We ran r²SCAN on an H at an O vacancy site in amorphous Ga Zn oxide with Ga and Zn in the atomic ratio 1:5 (charge state +1, H–Zn bond lengths 1.78, 1.83 and 1.93 Å, nearest H–O distance 2.91 Å) (remark: a learned potential made the glass; this method's wavenumbers just missed their lab check) and found that its maximum harmonic vibrational wavenumber of H is 1110 cm^-1 and its Bader atomic charge of H is -0.46 e. When one H substituting for O in amorphous In-Ga-Zn oxide (In:Ga:Zn = 3:1:2) (two H–In bonds (1.85 Å, 1.93 Å), first O neighbour of H at 2.67 Å, defect in the -1 charge state) is calculated with r²SCAN (remark: a learned potential made the glass; this method's wavenumbers just missed their lab check), the maximum harmonic vibrational wavenumber of H is 1510 cm^-1 and the Bader atomic charge of H is -0.45 e. When hydrogen interstitial defect in a-In-Zn-O, In/Zn = 1/5 (two H–Zn bonds (1.63 Å, 1.67 Å), first O neighbour of H at 2.56 Å, defect in the -1 charge state) is calculated with r²SCAN (remark: a learned potential made the glass; this method's wavenumbers just missed their lab check), the maximum harmonic vibrational wavenumber of H is 1598 cm^-1 and the Bader atomic charge of H is -0.41 e. We ran r²SCAN on hydrogen interstitial defect in a-In-Zn-O, In/Zn = 5/1 (two H–In bonds (1.87 Å, 1.92 Å), first O neighbour of H at 2.61 Å, defect in the -1 charge state) (remark: a learned potential made the glass; this method's wavenumbers just missed their lab check) and found that its maximum harmonic vibrational wavenumber of H is 1615 cm^-1 and its Bader atomic charge of H is -0.47 e. When an O vacancy filled by one H in amorphous InGaZnO4 (H bound to Ga/Zn at 1.65/1.75 Å, q = +1, no O closer to H than the one at 2.78 Å) is calculated with r²SCAN (remark: a learned potential made the glass; this method's wavenumbers just missed their lab check), the maximum harmonic vibrational wavenumber of H is 1622 cm^-1 and the Bader atomic charge of H is -0.43 e. We ran r²SCAN on an O vacancy holding one H in amorphous In-Ga-Zn oxide (In:Ga:Zn = 1:1:2) (charge +1, with H bonded to Zn at 1.81 Å, In at 1.82 Å, and 2.46 Å from the nearest O) (remark: a learned potential made the glass; this method's wavenumbers just missed their lab check) and found that its maximum harmonic vibrational wavenumber of H is 1531 cm^-1 and its Bader atomic charge of H is -0.44 e. When interstitial H in amorphous In-Ga-Zn oxide (In:Ga:Zn = 2:2:1) (charge -1, with H bonded to In at 1.89 Å, In at 2.04 Å, In at 2.22 Å, and 2.53 Å from the nearest O) is calculated with r²SCAN (remark: a learned potential made the glass; this method's wavenumbers just missed their lab check), the maximum harmonic vibrational wavenumber of H is 1312 cm^-1 and the Bader atomic charge of H is -0.47 e. When interstitial H in amorphous Ga-Zn oxide (Ga:Zn = 1:1) (charge -1, with H bonded to Zn at 1.60 Å, Zn at 1.86 Å, and 2.40 Å from the nearest O) is calculated with r²SCAN (remark: a learned potential made the glass; this method's wavenumbers just missed their lab check), the maximum harmonic vibrational wavenumber of H is 1653 cm^-1 and the Bader atomic charge of H is -0.44 e. When hydrogen interstitial defect in a-In-Ga-O, In/Ga = 2/1 (H bound to Ga/In at 1.68/1.90 Å, q = -1, no O closer to H than the one at 2.30 Å) is calculated with r²SCAN (remark: a learned potential made the glass; this method's wavenumbers just missed their lab check), the maximum harmonic vibrational wavenumber of H is 1508 cm^-1 and the Bader atomic charge of H is -0.40 e. We ran r²SCAN on interstitial H in amorphous In-Ga-Zn oxide (In:Ga:Zn = 3:1:1) (charge -1, with H bonded to Zn at 1.63 Å, In at 1.87 Å, In at 2.29 Å, and 2.44 Å from the nearest O) (remark: a learned potential made the glass; this method's wavenumbers just missed their lab check) and found that its maximum harmonic vibrational wavenumber of H is 1777 cm^-1 and its Bader atomic charge of H is -0.46 e. When interstitial hydrogen in amorphous Ga2O3 (q = -1, H–Ga = 1.58 Å, nearest O at 2.46 Å from H) is calculated with r²SCAN (remark: a learned potential made the glass; this method's wavenumbers just missed their lab check), the maximum harmonic vibrational wavenumber of H is 1853 cm^-1 and the Bader atomic charge of H is -0.42 e. When an H at an O vacancy site in amorphous In Zn oxide with In and Zn in the atomic ratio 1:2 (two H–Zn bonds (1.61 Å, 1.76 Å), first O neighbour of H at 2.76 Å, defect in the +1 charge state) is calculated with r²SCAN (remark: a learned potential made the glass; this method's wavenumbers just missed their lab check), the maximum harmonic vibrational wavenumber of H is 1587 cm^-1 and the Bader atomic charge of H is -0.42 e. We ran r²SCAN on hydrogen interstitial defect in a-In-Ga-O, In/Ga = 3/1 (two H–In bonds (1.89 Å, 1.97 Å), first O neighbour of H at 2.52 Å, defect in the -1 charge state) (remark: a learned potential made the glass; this method's wavenumbers just missed their lab check) and found that its maximum harmonic vibrational wavenumber of H is 1484 cm^-1 and its Bader atomic charge of H is -0.46 e. We ran r²SCAN on interstitial H in amorphous In-Ga-Zn oxide (In:Ga:Zn = 1:3:2) (charge -1, with H bonded to Zn at 1.87 Å, In at 1.95 Å, and 2.68 Å from the nearest O) (remark: a learned potential made the glass; this method's wavenumbers just missed their lab check) and found that its maximum harmonic vibrational wavenumber of H is 1232 cm^-1 and its Bader atomic charge of H is -0.50 e. When interstitial H in amorphous In-Ga-Zn oxide (In:Ga:Zn = 1:3:6) (charge -1, with H bonded to Zn at 1.63 Å, Zn at 1.72 Å, and 2.50 Å from the nearest O) is calculated with r²SCAN (remark: a learned potential made the glass; this method's wavenumbers just missed their lab check), the maximum harmonic vibrational wavenumber of H is 1620 cm^-1 and the Bader atomic charge of H is -0.43 e. When hydrogen interstitial defect in a-In-Ga-O, In/Ga = 1/1 (q = -1, H–In = 1.76 Å, nearest O at 2.65 Å from H) is calculated with r²SCAN (remark: a learned potential made the glass; this method's wavenumbers just missed their lab check), the maximum harmonic vibrational wavenumber of H is 1641 cm^-1 and the Bader atomic charge of H is -0.37 e. When one H substituting for O in amorphous In-Ga-Zn oxide (In:Ga:Zn = 1:4:1) (charge state +1, H–Zn bonds 1.71 and 1.79 Å, H–In bond 2.32 Å, shortest H–O distance 2.61 Å) is calculated with r²SCAN (remark: a learned potential made the glass; this method's wavenumbers just missed their lab check), the maximum harmonic vibrational wavenumber of H is 1289 cm^-1 and the Bader atomic charge of H is -0.47 e. We ran r²SCAN on an O vacancy filled by one H in amorphous In2O3 (two H–In bonds (1.81 Å, 2.14 Å), first O neighbour of H at 2.76 Å, defect in the +1 charge state) (remark: a learned potential made the glass; this method's wavenumbers just missed their lab check) and found that its maximum harmonic vibrational wavenumber of H is 1469 cm^-1 and its Bader atomic charge of H is -0.43 e. We ran r²SCAN on one H substituting for O in amorphous In-Ga-Zn oxide (In:Ga:Zn = 5:1:3) (H bound to Ga/Zn at 1.71/1.80 Å, q = +1, no O closer to H than the one at 2.59 Å) (remark: a learned potential made the glass; this method's wavenumbers just missed their lab check) and found that its maximum harmonic vibrational wavenumber of H is 1422 cm^-1 and its Bader atomic charge of H is -0.47 e. We ran r²SCAN on interstitial H in amorphous In-Ga-Zn oxide (In:Ga:Zn = 4:2:3) (charge -1, with H bonded to Zn at 1.66 Å, In at 2.01 Å, and 2.61 Å from the nearest O) (remark: a learned potential made the glass; this method's wavenumbers just missed their lab check) and found that its maximum harmonic vibrational wavenumber of H is 1508 cm^-1 and its Bader atomic charge of H is -0.46 e. When one H substituting for O in amorphous In-Ga-Zn oxide (In:Ga:Zn = 2:1:3) (charge -1, with H bonded to Zn at 1.74 Å, Zn at 1.79 Å, Zn at 2.09 Å, Zn at 2.17 Å, and 2.51 Å from the nearest O) is calculated with r²SCAN (remark: a learned potential made the glass; this method's wavenumbers just missed their lab check), the maximum harmonic vibrational wavenumber of H is 1286 cm^-1 and the Bader atomic charge of H is -0.48 e. When hydrogen interstitial defect in a-In-Ga-O, In/Ga = 1/2 (q = -1, H–Ga = 1.52 Å, nearest O at 2.38 Å from H) is calculated with r²SCAN (remark: a learned potential made the glass; this method's wavenumbers just missed their lab check), the maximum harmonic vibrational wavenumber of H is 2101 cm^-1 and the Bader atomic charge of H is -0.35 e. When H_i defect in amorphous In-Ga-Zn oxide, cation ratio In:Ga:Zn = 1:2:1 (H bound to Ga/Zn at 1.56/2.21 Å, q = -1, no O closer to H than the one at 2.59 Å) is calculated with r²SCAN (remark: a learned potential made the glass; this method's wavenumbers just missed their lab check), the maximum harmonic vibrational wavenumber of H is 1871 cm^-1 and the Bader atomic charge of H is -0.41 e. We ran r²SCAN on an H at an O vacancy site in amorphous In Sn oxide with In and Sn in the atomic ratio 9:1 (two H–In bonds (1.92 Å, 2.21 Å), first O neighbour of H at 2.68 Å, defect in the +1 charge state) (remark: a learned potential made the glass; this method's wavenumbers just missed their lab check) and found that its maximum harmonic vibrational wavenumber of H is 1206 cm^-1 and its Bader atomic charge of H is -0.49 e. When H_i defect in amorphous In-Ga-Zn oxide, cation ratio In:Ga:Zn = 5:1:6 (two H–In bonds (1.87 Å, 1.90 Å), first O neighbour of H at 2.52 Å, defect in the -1 charge state) is calculated with r²SCAN (remark: a learned potential made the glass; this method's wavenumbers just missed their lab check), the maximum harmonic vibrational wavenumber of H is 1676 cm^-1 and the Bader atomic charge of H is -0.47 e. When H_i defect in amorphous In-Ga-Zn oxide, cation ratio In:Ga:Zn = 4:1:1 (two H–In bonds (1.82 Å, 2.12 Å), first O neighbour of H at 2.43 Å, defect in the -1 charge state) is calculated with r²SCAN (remark: a learned potential made the glass; this method's wavenumbers just missed their lab check), the maximum harmonic vibrational wavenumber of H is 1403 cm^-1 and the Bader atomic charge of H is -0.38 e. We ran r²SCAN on one H substituting for O in amorphous In-Ga-Zn oxide (In:Ga:Zn = 2:1:1) (H bound to Ga/In at 1.60/2.21 Å, q = +1, no O closer to H than the one at 2.82 Å) (remark: a learned potential made the glass; this method's wavenumbers just missed their lab check) and found that its maximum harmonic vibrational wavenumber of H is 1711 cm^-1 and its Bader atomic charge of H is -0.43 e. We ran r²SCAN on an H at an O vacancy site in amorphous Ga Zn oxide with Ga and Zn in the atomic ratio 1:2 (H bound to Ga/Zn at 1.68/1.94 Å, q = +1, no O closer to H than the one at 2.84 Å) (remark: a learned potential made the glass; this method's wavenumbers just missed their lab check) and found that its maximum harmonic vibrational wavenumber of H is 1463 cm^-1 and its Bader atomic charge of H is -0.47 e. When hydrogen interstitial defect in a-Ga-Zn-O, Ga/Zn = 5/1 (charge state -1, H–Ga bond lengths 1.68, 1.99 and 2.18 Å, nearest H–O distance 2.34 Å) is calculated with r²SCAN (remark: a learned potential made the glass; this method's wavenumbers just missed their lab check), the maximum harmonic vibrational wavenumber of H is 1485 cm^-1 and the Bader atomic charge of H is -0.51 e. We ran r²SCAN on H_i defect in amorphous In-Ga-Zn oxide, cation ratio In:Ga:Zn = 3:2:1 (H bound to Zn/In at 1.81/1.89 Å, q = -1, no O closer to H than the one at 2.38 Å) (remark: a learned potential made the glass; this method's wavenumbers just missed their lab check) and found that its maximum harmonic vibrational wavenumber of H is 1405 cm^-1 and its Bader atomic charge of H is -0.42 e. We ran r²SCAN on interstitial H in amorphous In-Ga-Zn oxide (In:Ga:Zn = 1:1:4) (charge -1, with H bonded to Zn at 1.81 Å, Ga at 1.85 Å, Zn at 2.22 Å, and 2.44 Å from the nearest O) (remark: a learned potential made the glass; this method's wavenumbers just missed their lab check) and found that its maximum harmonic vibrational wavenumber of H is 1163 cm^-1 and its Bader atomic charge of H is -0.50 e. We ran r²SCAN on H_i defect in amorphous In-Ga-Zn oxide, cation ratio In:Ga:Zn = 2:3:1 (H bound to Ga/In at 1.59/2.16 Å, q = -1, no O closer to H than the one at 2.45 Å) (remark: a learned potential made the glass; this method's wavenumbers just missed their lab check) and found that its maximum harmonic vibrational wavenumber of H is 1819 cm^-1 and its Bader atomic charge of H is -0.44 e.